Calculated properties

amorphous SiO₂ with 4.1×10¹⁴ OH/cm², methanethiol adsorbed, in-plane cell area 1.45 nm² by r2SCAN+rVV10 (remark: not checked against measurements; one patch of a glass that a learned potential made; the slab has a lower form) => molecular adsorption energy (negative if bound) -0.67 eV
amorphous Si3N4 with 4.3 NH2 and 4.3 NH per nm², (cyclopentadienyl)tris(dimethylamido)hafnium adsorbed on a full inhibitor layer of 2,2,6,6-tetramethyl-3,5-heptanedione (enol) (bound by Hthd + NH2* → C11H19O2* + NH3; 1.7 per nm²), less one molecule per cell,, 1.16 nm² cell by r2SCAN+rVV10 (remark: not checked against measurements; one patch of a glass that a learned potential made; the reference layer relaxed to a lower form; the slab has a lower form) => molecular adsorption energy (negative if bound) -0.94 eV
clean (0001) facet of Ru, (diisopropylamino)silane adsorbed on a full inhibitor layer of butanethiol (bound by BuSH → C4H9S* + ½ H2; 5.7 per nm²), less one molecule per cell,, in-plane cell area 1.57 nm² by rev-vdW-DF2//r2SCAN+rVV10 (remark: not checked against measurements) => molecular adsorption energy (negative if bound) -0.52 eV